Calculated properties

La3MnO6 in Cmc2_1 by r2SCAN+U → formation energy per atom -3.31 eV/atom
ScHfIrPd in F-43m by r2SCAN → formation energy per atom -0.95 eV/atom